CrDyTeO6 [P-31c] by r2SCAN+U -> net magnetisation without the 4f contribution 0.00 μB per formula unit
Cu3HoBa2O6 [P4/mmm] by r2SCAN+U -> net magnetisation without the 4f contribution 0.00 μB per formula unit